[r²SCAN+rVV10 with HSE06 band edges] CaGeN2(110) (I-42d)/Al2O3(11-23) (R-3c) heterostructure: valence band offset of CaGeN2 with respect to Al2O3 = 1.85 eV, conduction band offset of CaGeN2 with respect to Al2O3 = -2.34 eV
[r²SCAN+rVV10 with HSE06 band edges] MgO(100) (Fm-3m)/AlInAs2(001) (P-4m2) [zincblende (100)] heterostructure: valence band offset of MgO with respect to AlInAs2 = -2.67 eV, conduction band offset of MgO with respect to AlInAs2 = 2.63 eV
[r²SCAN+rVV10 with HSE06 band edges] MoTe2(0001) (P63/mmc)/PbSe(100) (Fm-3m) heterostructure, lattice match 2: valence band offset of MoTe2 with respect to PbSe = -0.494 eV, conduction band offset of MoTe2 with respect to PbSe = 0.404 eV
[r²SCAN+rVV10 with HSE06 band edges] PbTe(110) (Fm-3m)/CuInS2(110) (I-42d) heterostructure: valence band offset of PbTe with respect to CuInS2 = 0.151 eV, conduction band offset of PbTe with respect to CuInS2 = -0.652 eV
[r²SCAN+rVV10 with HSE06 band edges] KH(110) (Fm-3m)/YScO3(001) (Pnma) heterostructure: valence band offset of KH with respect to YScO3 = 0.425 eV, conduction band offset of KH with respect to YScO3 = -1.37 eV
[r²SCAN+rVV10 with HSE06 band edges] InP(110) (F-43m)/Ge(110) (Fd-3m) heterostructure, lattice match 3: valence band offset of InP with respect to Ge = -0.962 eV, conduction band offset of InP with respect to Ge = -0.251 eV; vs lab value: the interface of Ge with InP: valence band offset 0.64 eV (in size, photoemission), conduction band offset 0.04 eV (in size, (110) face, amorphous Ge overlayer, photoemission)
[r²SCAN+rVV10 with HSE06 band edges] MgBr2(0001) (P-3m1)/NaYS2(10-14) (R-3m) heterostructure, lattice match 4: valence band offset of MgBr2 with respect to NaYS2 = -2.37 eV, conduction band offset of MgBr2 with respect to NaYS2 = -0.0905 eV
[r²SCAN+rVV10 with HSE06 band edges] BaO2(001) (I4/mmm)/AlInN2(010) (Pmc21) [wurtzite (10-10)] heterostructure, lattice match 3: valence band offset of BaO2 with respect to AlInN2 = -0.618 eV, conduction band offset of BaO2 with respect to AlInN2 = 0.724 eV
[r²SCAN+rVV10 with HSE06 band edges] Li3As(0001) (P63/mmc)/CdS(111)A (F-43m) heterostructure: valence band offset of Li3As with respect to CdS = 1.95 eV, conduction band offset of Li3As with respect to CdS = 0.919 eV
[r²SCAN+rVV10 with HSE06 band edges] InSe(0001) (P63/mmc)/RbI(100) (Fm-3m) heterostructure: valence band offset of InSe with respect to RbI = 0.418 eV, conduction band offset of InSe with respect to RbI = -3.07 eV
[r²SCAN+rVV10 with HSE06 band edges] CuGaS2(110) (I-42d)/Y2SiO5(20-1) (C2/c) heterostructure: valence band offset of CuGaS2 with respect to Y2SiO5 = 2.98 eV, conduction band offset of CuGaS2 with respect to Y2SiO5 = -1.40 eV
[r²SCAN+rVV10 with HSE06 band edges] AgAlS2(101) (I-42d)/SrZrO3(110) (Pm-3m) heterostructure, lattice match 2: valence band offset of AgAlS2 with respect to SrZrO3 = 2.17 eV, conduction band offset of AgAlS2 with respect to SrZrO3 = 0.513 eV
[r²SCAN+rVV10 with HSE06 band edges] MgNb2O6(100) (Pbcn)/LaYO3(110) (Pnma) heterostructure: valence band offset of MgNb2O6 with respect to LaYO3 = -1.09 eV, conduction band offset of MgNb2O6 with respect to LaYO3 = -2.26 eV
[r²SCAN+rVV10 with HSE06 band edges] Sr4As2O(001) (I4/mmm)/BaZrO3(100) (Pm-3m) heterostructure: valence band offset of Sr4As2O with respect to BaZrO3 = 3.52 eV, conduction band offset of Sr4As2O with respect to BaZrO3 = 0.584 eV
[r²SCAN+rVV10 with HSE06 band edges] P-3m1 La2O3(0001) on Fm-3m SrF2(111): valence band offset of La2O3 with respect to SrF2 = 3.01 eV, conduction band offset of La2O3 with respect to SrF2 = -0.782 eV
[r²SCAN+rVV10 with HSE06 band edges] BaTe3(101) (P-421m)/PbI2(0001) (P63mc) heterostructure: valence band offset of BaTe3 with respect to PbI2 = 0.918 eV, conduction band offset of BaTe3 with respect to PbI2 = 0.102 eV
[r²SCAN+rVV10 with HSE06 band edges] Sr2TiO4(001) (I4/mmm)/K2HgO2(001) (I4/mmm) heterostructure: valence band offset of Sr2TiO4 with respect to K2HgO2 = 1.01 eV, conduction band offset of Sr2TiO4 with respect to K2HgO2 = 1.25 eV
[r²SCAN+rVV10 with HSE06 band edges] Cu3VS4(110) (P-43m)/CuGaSe2(110) (I-42d) heterostructure: valence band offset of Cu3VS4 with respect to CuGaSe2 = 0.00697 eV, conduction band offset of Cu3VS4 with respect to CuGaSe2 = 0.645 eV
[r²SCAN+rVV10 with HSE06 band edges] C2/c NdB3O6(10-1) on Pm-3m SrTiO3(100) (remark: 4f levels left out): valence band offset of NdB3O6 with respect to SrTiO3 = -0.723 eV, conduction band offset of NdB3O6 with respect to SrTiO3 = 3.39 eV
[r²SCAN+rVV10 with HSE06 band edges] P-421m BaTe3(100) on Fd-3m Si(111): valence band offset of BaTe3 with respect to Si = -0.490 eV, conduction band offset of BaTe3 with respect to Si = -0.223 eV
[r²SCAN+rVV10 with HSE06 band edges] CdZnTe2(112) (P-4m2) [zincblende (110)]/BaSnF6(01-12) (R-3) heterostructure: valence band offset of CdZnTe2 with respect to BaSnF6 = 5.54 eV, conduction band offset of CdZnTe2 with respect to BaSnF6 = -0.684 eV
[r²SCAN+rVV10 with HSE06 band edges] ZnAl2O4(111) (Fd-3m)/MgTiO3(01-12) (R-3) heterostructure: valence band offset of ZnAl2O4 with respect to MgTiO3 = 0.802 eV, conduction band offset of ZnAl2O4 with respect to MgTiO3 = 1.58 eV
[r²SCAN+rVV10 with HSE06 band edges] Fm-3m GeTe(110) on P3221 SiO2(01-11): valence band offset of GeTe with respect to SiO2 = 4.34 eV, conduction band offset of GeTe with respect to SiO2 = -3.25 eV
[r²SCAN+rVV10 with HSE06 band edges] AgCl(110) (Fm-3m)/SnO2(110) (P42/mnm) heterostructure: valence band offset of AgCl with respect to SnO2 = 2.13 eV, conduction band offset of AgCl with respect to SnO2 = 1.64 eV
[r²SCAN+rVV10 with HSE06 band edges] Bi2S3(100) (Pnma)/LaOF(101) (P4/nmm) heterostructure, lattice match 2: valence band offset of Bi2S3 with respect to LaOF = 1.12 eV, conduction band offset of Bi2S3 with respect to LaOF = -3.65 eV
[r²SCAN+rVV10 with HSE06 band edges] Ca3Ti2O7(100) (Cmc21)/CaO2(001) (I4/mmm) heterostructure: valence band offset of Ca3Ti2O7 with respect to CaO2 = 0.863 eV
[r²SCAN+rVV10 with HSE06 band edges] WSe2(0001) (P63/mmc)/Ba2TiSi2O8(100) (P4bm) heterostructure: valence band offset of WSe2 with respect to Ba2TiSi2O8 = 2.73 eV, conduction band offset of WSe2 with respect to Ba2TiSi2O8 = -1.71 eV
[r²SCAN+rVV10 with HSE06 band edges] P63mc CdSe(11-20) on Pnma GeSe(100): valence band offset of CdSe with respect to GeSe = -0.964 eV, conduction band offset of CdSe with respect to GeSe = -0.839 eV
[r²SCAN+rVV10 with HSE06 band edges] Im-3 CoSb3(110) on F-43m CdTe(110): valence band offset of CoSb3 with respect to CdTe = 0.854 eV, conduction band offset of CoSb3 with respect to CdTe = 0.357 eV
[r²SCAN+rVV10 with HSE06 band edges] MgAs4(100) (P41212)/Y2MoO6(010) (C2/c) heterostructure: valence band offset of MgAs4 with respect to Y2MoO6 = 2.60 eV, conduction band offset of MgAs4 with respect to Y2MoO6 = 0.668 eV
[r²SCAN+rVV10 with HSE06 band edges] NaCl(110) (Fm-3m)/SrF2(111) (Fm-3m) heterostructure, lattice match 3: valence band offset of NaCl with respect to SrF2 = 2.03 eV, conduction band offset of NaCl with respect to SrF2 = -0.356 eV
[r²SCAN+rVV10 with HSE06 band edges] ZnSe(111)A (F-43m)/RbHoO2(10-14) (R-3m) heterostructure, lattice match 2 (remark: 4f levels left out): valence band offset of ZnSe with respect to RbHoO2 = 1.99 eV, conduction band offset of ZnSe with respect to RbHoO2 = -0.730 eV